Computed values

| crystal | system | functional | remark | reaction energy of the ligand's uptake [eV] |
|---|---|---|---|---|
| (110)-oriented ZnF2 surface | reaction Zn* + F* + Al(CH3)3(g) → Zn(CH3)* + AlF(CH3)2(g) at a top Zn atom (originally bonded to 5 F), periodic surface cell, 1.65 nm² in area | HSE06-D3(BJ)//r2SCAN+rVV10 | not checked against measurements | -0.12 |
| F-covered monoclinic HfO2(-111), 18.3 F atoms/nm² | reaction Hf(OCH3)* + F* + CH3OH(g) → Hf(OCH3)2* + HF(g) at a top Hf atom (originally bonded to already come out onto the surface, 6.3 Å from its site, and has 6 F), 1.31 nm² cell of a rebuilt version of the surface | RPBE//r2SCAN+rVV10 | not checked against measurements; includes a rearrangement of the surface; the surface has many rebuilt forms, and lower ones may exist; the surface is metastable, as it has a lower form | 0.71 |
| α-AlF3(01-12) with one added AlF3 unit | reaction Al(acac)2* + F* + Sn(acac)2(g) → Al(acac)3* + SnF(acac)(g) at the added Al atom (originally bonded to 5 F), 1.92 nm² cell | rev-vdW-DF2//r2SCAN+rVV10 | not checked against measurements; a state may be metastable; crowded by its periodic images | -0.22 |
| (-111) surface of β-ZrF4 | reaction Zr* + F* + Zn(C2H5)2(g) → Zr(C2H5)* + ZnF(C2H5)(g) at a top Zr atom (originally bonded to 6 F), periodic surface cell, 1.80 nm² in area | HSE06-D3(BJ)//r2SCAN+rVV10 | not checked against measurements | 1.06 |
| fluorinated β-Ga2O3(010), with 11.6 F per nm² | reaction Ga(CO)* + CO(g) → Ga(CO)2* at a top Ga atom (originally bonded to 3 F and 2 O), 1.37 nm² cell | rev-vdW-DF2//r2SCAN+rVV10 | not checked against measurements; a state may be metastable; the surface is metastable, as it has a lower form | 0.32 |
| uncovered amorphous Al2O3 surface | reaction Al* + CF3COOH(g) → Al(CF3COO)* + H* (on O) at a top Al atom (originally bonded to 3 O), periodic surface cell, 1.11 nm² in area | rev-vdW-DF2//r2SCAN+rVV10 | not checked against measurements; one patch of a glass that a learned potential made | -2.56 |
| uncovered amorphous HfO2 surface | reaction Hf(CH3COO)* + CH3COOH(g) → Hf(CH3COO)2* + H* (on O) at a top Hf atom (originally bonded to 5 O), periodic surface cell, 1.19 nm² in area | r2SCAN+rVV10 | not checked against measurements; a state may be metastable; one patch of a glass that a learned potential made | -1.95 |
| ScF3(100) (5-fold-coordinated site) | reaction Sc(CO)* + CO(g) → Sc(CO)2* at a top Sc atom (originally bonded to 5 F), periodic surface cell, 1.62 nm² in area | rev-vdW-DF2//r2SCAN+rVV10 | not checked against measurements; a state may be metastable | 0.59 |
| amorphous-phase GaF3 | reaction Ga* + F* + HCl(g) → GaCl* + HF(g) at a top Ga atom (originally bonded to 5 F), periodic surface cell, 1.39 nm² in area | r2SCAN+rVV10 | not checked against measurements; one site of one small amorphous model | -0.36 |
| amorphous-phase HfF4 | reaction HfI2* + F* + HI(g) → HfI3* + HF(g) at a top Hf atom (originally bonded to 6 F), periodic surface cell, 1.39 nm² in area | RPBE//r2SCAN+rVV10 | not checked against measurements; a state may be metastable; one site of one small amorphous model | 0.95 |
| fluorinated anatase TiO2 (101) slab with 10.3 F atoms per square nanometre | reaction Ti(acac)* + F* + Hacac(g) → Ti(acac)2* + HF(g) at a top Ti atom (originally bonded to 4 O and 2 F), periodic surface cell, 1.16 nm² in area | r2SCAN+rVV10 | not checked against measurements; crowded by its periodic images | 0.26 |
| amorphous-phase HfOF2 | reaction Hf* + F* + HBr(g) → HfBr* + HF(g) at a top Hf atom (originally bonded to 6 F), periodic surface cell, 1.39 nm² in area | HSE06-D3(BJ)//r2SCAN+rVV10 | not checked against measurements; one site of one small amorphous model | 0.15 |
| (111) surface of β-PbF2 | reaction Pb* + F* + Sn(acac)2(g) → Pb(acac)* + SnF(acac)(g) at a top Pb atom (originally bonded to 7 F), periodic surface cell, 1.35 nm² in area | rev-vdW-DF2//r2SCAN+rVV10 | not checked against measurements | 0.19 |
| HfF4(100) | reaction HfBr3* + F* + HBr(g) → HfBr4* + HF(g) at a top Hf atom (originally bonded to 6 F), 1.52 nm² cell | RPBE//r2SCAN+rVV10 | not checked against measurements; a state may be metastable | 0.01 |
| LaF3(0001) | reaction La* + F* + SiI4(g) → LaI* + SiFI3(g) at a top La atom (originally bonded to 9 F), 1.33 nm² cell | HSE06-D3(BJ)//r2SCAN+rVV10 | not checked against measurements | -0.80 |
| fluorinated bixbyite In2O3(111), with 3.4 F per nm² | reaction In* + F* + Si(CH3)3(OCH3)(g) → In(OCH3)* + SiF(CH3)3(g) at a top In atom (originally bonded to 3 O and 3 F), 1.78 nm² cell | r2SCAN+rVV10 | not checked against measurements | -0.50 |
| amorphous AlOF | reaction Al(HCOO)* + F* + HCOOH(g) → Al(HCOO)2* + HF(g) at a top Al atom (originally bonded to 4 F and 2 O), in a rebuilt form of the surface, 1.39 nm² cell | HSE06-D3(BJ)//r2SCAN+rVV10 | not checked against measurements; a state may be metastable; one site of one small amorphous model | 0.00 |
| (10-14)-oriented NiCl2 surface | reaction Ni(hfac)* + Cl* + Hhfac(g) → Ni(hfac)2* + HCl(g) at a top Ni atom (originally bonded to 5 Cl), periodic surface cell, 1.44 nm² in area | ωB97M-V//r2SCAN+rVV10 | not checked against measurements; crowded by its periodic images | 0.02 |
| (10-14)-oriented CoCl2 surface | reaction Co(NH3)* + NH3(g) → Co(NH3)2* at a top Co atom (originally bonded to 5 Cl), periodic surface cell, 1.49 nm² in area | ωB97M-V//r2SCAN+rVV10 | not checked against measurements | -0.74 |
| wurtzite-type ZnO(10-10), clean surface | reaction ZnCl2* + en(g) → ZnCl2(en)* (en = ethylenediamine) at a top Zn atom (originally bonded to 3 O), periodic surface cell, 1.34 nm² in area | RPBE//r2SCAN+rVV10 | not checked against measurements; a state may be metastable | -1.22 |